amorphous InGaZnO4, O atom (bonded to 1 In, 2 Ga and 1 Zn; to 2 Ga and 1 Zn without the defect; 3.10 Å from the defect) at an O vacancy holding one H (charge -1; as H on metal; the missing O was bonded to 1 In and 2 Ga; nearest metals Ga at 1.5 Å, Zn at 1.6 Å, Zn at 2.3 Å, Ga at 2.5 Å and Ga at 3.0 Å) by r²SCAN (remark: not checked against measurements; a learned potential made the glass; metals trap two of the electrons, and in HSE06 such forms are almost never as stable as charge +1; without the cell's charged background, about 0.2 eV higher per unit of positive charge; with the core hole its sign may differ) => initial-state chemical shift of the O 1s binding energy from its mean in the defect-free film 0.77 eV, initial-state O 1s core-level binding energy shift relative to the same atom in the defect-free structure 0.56 eV
amorphous multicomponent oxide with In, Ga and Zn cations in a mole ratio of 2:1:1, O atom (bonded to 1 In, 1 Ga and 1 Zn; 2.43 Å from the defect) at interstitial H (charge -1; as a hydroxyl; nearest metals In at 2.6 Å, In at 2.7 Å, Zn at 2.8 Å, Ga at 2.8 Å and Zn at 3.2 Å) by r²SCAN (remark: not checked against measurements; a learned potential made the glass; it may ionize in a larger cell; metals trap two of the electrons, and in HSE06 such forms are almost never as stable as charge +1; without the cell's charged background, about 0.2 eV higher per unit of positive charge; with the core hole its sign may differ) => initial-state chemical shift of the O 1s binding energy from its mean in the defect-free film -0.06 eV, initial-state O 1s core-level binding energy shift relative to the same atom in the defect-free structure -0.21 eV
amorphous oxide of In and Ga in the atomic ratio 3:1, O atom (bonded to 4 In; 2.80 Å from the defect) at interstitial H (charge -1; as H on metal; nearest metals In at 1.8 Å, In at 2.2 Å, In at 2.5 Å, In at 3.0 Å and In at 3.1 Å) by r²SCAN (remark: not checked against measurements; a learned potential made the glass; usually not the lowest form at this charge; without the cell's charged background, about 0.2 eV higher per unit of positive charge; with the core hole its sign may differ) => initial-state chemical shift of the O 1s binding energy from its mean in the defect-free film -0.08 eV, initial-state O 1s core-level binding energy shift relative to the same atom in the defect-free structure -0.20 eV
amorphous multicomponent oxide with In, Ga and Zn cations in a mole ratio of 2:2:1, O atom (bonded to 4 In; 2.94 Å from the defect) at interstitial H (charge +1; as a hydroxyl; nearest metals In at 2.6 Å, Ga at 2.6 Å, In at 2.7 Å, Ga at 2.7 Å and Ga at 3.0 Å) by r²SCAN (remark: not checked against measurements; a learned potential made the glass; without the cell's charged background, about 0.2 eV higher per unit of positive charge; with the core hole its sign may differ) => initial-state chemical shift of the O 1s binding energy from its mean in the defect-free film 0.11 eV, initial-state O 1s core-level binding energy shift relative to the same atom in the defect-free structure 0.17 eV
amorphous multicomponent oxide with In, Ga and Zn cations in a mole ratio of 4:2:3, O atom (bonded to 3 In; to 4 In without the defect; 2.96 Å from the defect) at an O vacancy holding one H (charge +1; as H on metal; the missing O was bonded to 3 In; nearest metals In at 2.0 Å, In at 2.5 Å, Zn at 2.8 Å, In at 2.9 Å and In at 3.3 Å) by r²SCAN (remark: not checked against measurements; a learned potential made the glass; without the cell's charged background, about 0.2 eV higher per unit of positive charge; with the core hole its sign may differ) => initial-state chemical shift of the O 1s binding energy from its mean in the defect-free film -0.11 eV, initial-state O 1s core-level binding energy shift relative to the same atom in the defect-free structure -0.47 eV
amorphous multicomponent oxide with In, Ga and Zn cations in a mole ratio of 10:1:1, O atom (bonded to 3 In and 1 Ga; 3.04 Å from the defect) at an O vacancy (charge 0; the missing O was bonded to 4 In; nearest metals In at 1.7 Å, In at 2.3 Å, In at 2.6 Å, In at 2.7 Å and Ga at 3.4 Å) by r²SCAN (remark: not checked against measurements; a learned potential made the glass; it may ionize in a larger cell; with the core hole its sign may differ) => initial-state chemical shift of the O 1s binding energy from its mean in the defect-free film 0.23 eV, initial-state O 1s core-level binding energy shift relative to the same atom in the defect-free structure -0.01 eV
amorphous In-Zn oxide (In:Zn = 1:3), O atom (bonded to 2 In and 2 Zn; 2.74 Å from the defect) at an O vacancy holding one H (charge -1; as H on metal; the missing O was bonded to 1 In and 3 Zn; nearest metals In at 1.4 Å, Zn at 1.8 Å, Zn at 2.1 Å, Zn at 2.7 Å and Zn at 3.3 Å) by r²SCAN (remark: not checked against measurements; a learned potential made the glass; it may ionize in a larger cell; metals trap two of the electrons, and in HSE06 such forms are almost never as stable as charge +1; without the cell's charged background, about 0.2 eV higher per unit of positive charge; with the core hole its sign may differ) => initial-state chemical shift of the O 1s binding energy from its mean in the defect-free film 0.16 eV, initial-state O 1s core-level binding energy shift relative to the same atom in the defect-free structure -0.01 eV
amorphous multicomponent oxide with In, Ga and Zn cations in a mole ratio of 3:1:1, O atom (bonded to 2 In, 1 Ga and 1 Zn; 3.11 Å from the defect) at an O vacancy holding one H (charge -1; as H on metal; the missing O was bonded to 2 In and 2 Zn; nearest metals Zn at 2.0 Å, In at 2.3 Å, In at 2.4 Å, Ga at 2.5 Å and Zn at 2.6 Å) by r²SCAN (remark: not checked against measurements; a learned potential made the glass; it may ionize in a larger cell; metals trap two of the electrons, and in HSE06 such forms are almost never as stable as charge +1; without the cell's charged background, about 0.2 eV higher per unit of positive charge; with the core hole its sign may differ) => initial-state chemical shift of the O 1s binding energy from its mean in the defect-free film 0.26 eV, initial-state O 1s core-level binding energy shift relative to the same atom in the defect-free structure 0.05 eV
amorphous oxide of In and Ga in the atomic ratio 1:2, O atom (bonded to 3 Ga; 3.30 Å from the defect) at interstitial H (charge +1; as a hydroxyl; nearest metals Ga at 2.5 Å, Ga at 2.5 Å, Ga at 2.7 Å, Ga at 3.3 Å and Ga at 3.5 Å) by r²SCAN (remark: not checked against measurements; a learned potential made the glass; without the cell's charged background, about 0.2 eV higher per unit of positive charge; with the core hole its sign may differ) => initial-state chemical shift of the O 1s binding energy from its mean in the defect-free film -0.14 eV, initial-state O 1s core-level binding energy shift relative to the same atom in the defect-free structure 0.03 eV
amorphous multicomponent oxide with In, Ga and Zn cations in a mole ratio of 1:4:1, O atom (bonded to 1 In and 2 Ga; 2.86 Å from the defect) at interstitial H (charge -1; as H on metal; nearest metals Zn at 1.6 Å, Ga at 1.8 Å, Ga at 2.7 Å, Ga at 3.4 Å and Ga at 3.4 Å) by r²SCAN (remark: not checked against measurements; a learned potential made the glass; usually not the lowest form at this charge; without the cell's charged background, about 0.2 eV higher per unit of positive charge; with the core hole its sign may differ) => initial-state chemical shift of the O 1s binding energy from its mean in the defect-free film -0.58 eV, initial-state O 1s core-level binding energy shift relative to the same atom in the defect-free structure 0.02 eV
amorphous multicomponent oxide with In, Ga and Zn cations in a mole ratio of 4:1:1, O atom (neighbours Ga at 1.91 Å (which has 4 O), Zn at 2.04 Å (4 O), In at 2.14 Å (5 O), In at 2.21 Å (6 O); 3.8 Å from the defect) at an O vacancy (charge +2; the missing O was bonded to 2 In, 1 Ga and 1 Zn; nearest metals Ga at 2.3 Å, In at 2.3 Å, In at 2.5 Å, Zn at 2.7 Å and In at 3.6 Å) by r²SCAN (remark: not checked against measurements; a learned potential made the glass; includes a lasting rearrangement of the glass; without the cell's charged background, about 0.2 eV higher per unit of positive charge; with the core hole its sign may differ) => initial-state chemical shift of the O 1s binding energy from its mean in the defect-free film 0.70 eV, initial-state O 1s core-level binding energy shift relative to the same atom in the defect-free structure 0.68 eV
amorphous multicomponent oxide with In, Ga and Zn cations in a mole ratio of 5:1:3, O atom (bonded to 3 In and 1 Zn; 3.34 Å from the defect) at an O vacancy (charge 0; the missing O was bonded to 2 In and 1 Zn; nearest metals In at 1.4 Å, In at 2.1 Å, Zn at 2.2 Å, In at 3.2 Å and Zn at 3.3 Å) by r²SCAN (remark: not checked against measurements; a learned potential made the glass; with the core hole its sign may differ) => initial-state chemical shift of the O 1s binding energy from its mean in the defect-free film -0.16 eV, initial-state O 1s core-level binding energy shift relative to the same atom in the defect-free structure -0.02 eV
amorphous In-Ga-Zn oxide (In:Ga:Zn = 1:2:1), O atom (bonded to 3 Ga; to 1 In and 3 Ga without the defect; 3.79 Å from the defect) at interstitial H (charge +1; as a hydroxyl; nearest metals Ga at 2.5 Å, Ga at 2.5 Å, In at 2.6 Å, Ga at 2.9 Å and Ga at 3.3 Å) by r²SCAN (remark: not checked against measurements; a learned potential made the glass; without the cell's charged background, about 0.2 eV higher per unit of positive charge; with the core hole its sign may differ) => initial-state chemical shift of the O 1s binding energy from its mean in the defect-free film 0.15 eV, initial-state O 1s core-level binding energy shift relative to the same atom in the defect-free structure 0.20 eV
amorphous oxide of In and Ga in the atomic ratio 2:1, O atom (bonded to 3 In; 2.71 Å from the defect) at interstitial H (charge -1; as H on metal; nearest metals In at 1.9 Å, In at 2.0 Å, In at 2.4 Å, Ga at 2.7 Å and Ga at 3.2 Å) by r²SCAN (remark: not checked against measurements; a learned potential made the glass; usually not the lowest form at this charge; without the cell's charged background, about 0.2 eV higher per unit of positive charge; with the core hole its sign may differ) => initial-state chemical shift of the O 1s binding energy from its mean in the defect-free film -0.49 eV, initial-state O 1s core-level binding energy shift relative to the same atom in the defect-free structure -0.08 eV
amorphous Ga2O3 (a-Ga2O3), O atom (bonded to 3 Ga; 3.98 Å from the defect) at an O vacancy holding two H (charge 0; as two H on metals; the missing O was bonded to 3 Ga; nearest metals Ga at 1.7 Å, Ga at 1.9 Å, Ga at 2.1 Å, Ga at 2.9 Å and Ga at 3.2 Å) by r²SCAN (remark: not checked against measurements; a learned potential made the glass; with the core hole its sign may differ) => initial-state chemical shift of the O 1s binding energy from its mean in the defect-free film -0.37 eV, initial-state O 1s core-level binding energy shift relative to the same atom in the defect-free structure 0.07 eV
amorphous In-Ga-Zn oxide (In:Ga:Zn = 5:1:6), O atom (bonded to 3 In and 1 Zn; 3.94 Å from the defect) at an O vacancy (charge +2; the missing O was bonded to 4 In; nearest metals In at 1.8 Å, In at 2.2 Å, In at 2.2 Å, In at 2.8 Å and In at 3.6 Å) by r²SCAN (remark: not checked against measurements; a learned potential made the glass; includes a lasting rearrangement of the glass; without the cell's charged background, about 0.2 eV higher per unit of positive charge; with the core hole its sign may differ) => initial-state chemical shift of the O 1s binding energy from its mean in the defect-free film 0.44 eV, initial-state O 1s core-level binding energy shift relative to the same atom in the defect-free structure -0.16 eV